Calculated properties

According to r²SCAN, K4CrAgAs2 (space group Pmma) has a site magnetic moment (max.) of 3.76 μ_B, a magnetisation μ0M of 0.00 T and a lowest energy among non-FM spin configurations, referenced to FM of -119 meV per magnetic atom.